Calculated properties

We ran r2SCAN meta-GGA on an O atom (neighbours Ga at 1.79 Å (which has 3 O), In at 2.11 Å (5 O), In at 2.29 Å (5 O); 2.33 Å from the defect) at an O vacancy holding one H (charge +1; as H on metal; the missing O was bonded to 2 In, 1 Ga and 1 Zn; nearest metals Ga at 1.6 Å, Zn at 2.0 Å, In at 2.2 Å, In at 2.6 Å and Zn at 3.3 Å) in amorphous InGaZnO4 (cooled at 3 K/ps) (remark: not checked against measurements; a learned potential made the glass; without the cell's charged background, about 0.2 eV higher per unit of positive charge; with the core hole its sign may differ) and found that its O 1s binding energy shift in the initial-state approximation, relative to the O mean in the pristine film is -0.01 eV and its initial-state ΔBE(O 1s) vs. the same atom without the defect is 0.64 eV.